DFT results

crystal & space group & method & result \\
\hline
Li$_2$BaPt & Pmmn & DFT-r2SCAN & degree of current spin polarization (negative when minority-spin dominated) 0.00 %; lowest Drude plasma frequency in any crystal direction 2.04 eV; ω$_p$ (maximum over directions) 2.41 eV; ρ × λ 43.1 10⁻¹⁶ Ω m²; ρλ figure of merit along the optimum axis 39.3 10⁻¹⁶ Ω m²; ρλ along the worst axis 49.5 10⁻¹⁶ Ω m² \\
Mn3WO6 & R-3 & derived from Berry phases for the Born charges (r²SCAN+U) & largest principal Born effective charge of W 8.49 e \\